Q: What does r2SCAN give for the neutral point defect V_F in F₂K₃NaO₆P₂ in No. 164 (42-atom cell, from the pure elements)?
A: The E_f is 5.54 eV.

Q: What does vdW-DF2 give for LaO₂ in No. 2?
A: The density of states within about 0.2 eV of the Fermi energy is 0.727 states/eV per atom.

Q: What does BEEF-vdW give for AsAuBi(001) surface in No. 198 (9.8 Å film) (remark: doubtful: it includes the strain energy of another functional's geometry)?
A: The surface energy γ is 0.37 J/m2.

Task: estimate the HSE06 result for a thin film exposing the (110) face of AgAuCaSr (about 8 Å thick).
Answer: calculated band-gap energy 0.00 eV

Q: What does LDA give for O₆ScY₃ in No. 148?
A: The calculated widest band gap in the vicinity of the Fermi level is 4.494 eV and the calculated electronic gap between occupied and empty levels is 4.494 eV.

Task: estimate the r2SCAN result for BiCa₂MgSb in No. 36.
Answer: calculated E_g (direct) 1.034 eV

Task: estimate the PBEsol result for AgAs₂Ce(100) surface in No. 129 (4.0 Å film).
Answer: net magnetization 0.16 Bohr magnetons per atom

Q: What does TASK give for the neutral point defect V_Y (site 1 of 2) in N₂ScY in No. 47 (24-atom cell) (remark: doubtful: the moment doesn't fit the electron count, so bands are partly filled on this k-mesh)?
A: The net spin magnetisation per cell is 2.75 μB and the maximum spin magnetic moment on a single atom is 0.316 μB.